* LiAuO (space group Fddd), -2.25% axial strain along [100] at fixed cross-section: HSE06@PBE calculated energy gap 1.2 eV
* 1T-TaS2 (space group P-3m1), +0.5% uniaxial strain along [1-100]: PBE+D3(BJ) lattice constant a 3.340 Å, c 5.778 Å, ρ 7.313 g cm⁻³, average nearest-neighbour interatomic distance 2.466 Å, min. Ta–1NN distance 2.466 Å, distance from Ta to its farthest first-shell neighbor 2.469 Å [observed: unstrained TaS2 (1T, P-3m1): a = 3.346, c = 5.859 Å; unstrained TaS2 (1s, P-3m1): density 7.1 g/cm³ (pycnometry)]
* Pb2ZrTiO6 (space group P4/mmm): GGA-PBE (remark: doubtful) electron effective mass 0.28 m_0
* W2MoReS8 (space group P3m1): PBE+D3(BJ) lattice constant a 3.148 Å, c 24.05 Å, ρ 7.291 g cm⁻³, average nearest-neighbour interatomic distance 2.402 Å, min. Re–1NN distance 2.393 Å, distance from Re to its farthest first-shell neighbor 2.397 Å
* Pt3Cu3Si2 (space group Pmmm): GGA-PBE formation energy -0.3 eV per atom
* InGa5P2As4 (space group Pm): GGA-PBE (remark: doubtful: the gap is so narrow that the bands may be inverted) hole eff. mass (directional harmonic avg.) 0.052 m_0
* Pt3Ni3GeSi2 (space group I-4m2), +1.5% equibiaxial strain in (001): GGA-PBE mean atomic volume 15 Å^3/atom
* HfMoN2 (space group P-6m2), -0.8% equibiaxial strain in (10-10): GGA-PBEsol c 5.720 Å, ρ 11.86 g cm⁻³, average nearest-neighbour interatomic distance 2.179 Å, min. Mo–1NN distance 2.147 Å, distance from Mo to its farthest first-shell neighbor 2.156 Å, lattice strain Δd/d_0 of the (10-10) planes 0.530 %
* Si8Ge7C (space group F-43m), +1% equibiaxial strain in (001): GGA-PBEsol near-Fermi-level density of states (DOS, window half-width ≈ 0.4 eV) 0.105 states/eV per atom, elastic strain energy 1.710 meV/atom, mean in-plane normal stress in the tension-positive convention 1.452 GPa
* Li3Cr3FeO8 (space group P-1): PBE+U magnetic moment 0.2 μB per atom
* diamond-cubic Ge (space group Fd-3m): HSE06 calculated minimum direct band gap 0.178 eV
* SnSi2C3 (space group I-4m2), +2.4% biaxial strain in the (001) plane: GGA-PBEsol mean atomic volume 12 Å^3/atom
* rock-salt VC (space group Fm-3m): WC near-Fermi-level density of states (DOS, window half-width ≈ 0.2 eV) 0.545 states/eV per atom, average band velocity magnitude at E_F 4.809 10⁵ m/s
* AgLaTa2O7 (space group P4/mmm): MACE-MPA-0+D3(BJ) (machine-learned potential) formation energy -2.7 eV per atom
* MoAg (space group Cmmm): SCAN calculated energy gap 0.0 eV
* ZrNbSi2 (space group Pmmm), 10 GPa: WC near-Fermi-level density of states (DOS, window half-width ≈ 0.2 eV) 0.537 states/eV per atom
* CoNiTe2 (space group R-3m): PET-OMat-S (machine-learned potential) elastic constant C44 44.58 GPa, Poisson's ratio ν_H in the Hill approximation 0.399, longitudinal wave velocity of the polycrystalline aggregate 3.639 km/s, S-wave velocity of the polycrystalline material 1.493 km/s, Debye temperature Θ_D from the average sound velocity 190.3 K
* HfSnO4 (space group Cm): PBE0 calculated minimum direct band gap 5.332 eV
* Ga2CS (space group P3m1): PBE+D3(BJ) calculated energy gap 1.2 eV
* Hf3S3Te2Se (space group P31m), -1% [11-20] uniaxial strain: rev-vdW-DF2 (remark: doubtful) near-Fermi-level density of states (DOS, window half-width ≈ 0.2 eV) 0.108 states/eV per atom
* stannite-type Cu2ZnGeTe4, +2.4% equibiaxial strain in (001): optB88-vdW (remark: doubtful) near-Fermi-level density of states (DOS, window half-width ≈ 0.2 eV) 0.086 states/eV per atom
* β-Ge3N4, +1.6% [0001] uniaxial strain: GGA-PBE strain averaged over the two transverse directions -0.316 %
* Ti2NbAlC2 (space group P3m1), 9 GPa: r²SCAN near-Fermi-level density of states (DOS, window half-width ≈ 0.4 eV) 0.295 states/eV per atom
* Co2NiAgAl4 (space group Pmmm): GGA-PBE magnetic moment 0.1 μB per atom
* Al8P4Sb3As (space group R3m), -1.5% equibiaxial strain in (0001): GGA-PBEsol lattice strain Δd/d_0 of the (0001) planes 0.828 %
* Cs2TlMnF6 (space group R-3m): r²SCAN magnetic moment 0.4 μB per atom
* ZrSn2S6 (space group C2/m): LDA calculated energy gap 0.5 eV
* NaSnFBr2 (space group P4/mmm): GGA-PBE calculated energy gap 0.4 eV
* Mg5Se4Te (space group I-4m2): GGA-PBEsol mean atomic volume 27 Å^3/atom
* GeSe, 2D sheet: WC E_vac − E_VBM 4.3 eV
* Si2GeO6 (space group C222): GGA-PBEsol lattice constant a 5.143 Å, b lattice parameter 9.045 Å, c 5.667 Å, ρ 2.832 g cm⁻³, average nearest-neighbour interatomic distance 1.630 Å, min. O–1NN distance 1.615 Å
* Ga7AlP8 (space group P-4m2): r2SCAN+D3(BJ) electron effective mass 0.33 m_0